First-principles data

crystal	symmetry	theory	E_form [eV atom⁻¹]
tetragonal thorium ditelluride	P4/nmm	r²SCAN+rVV10	-1.31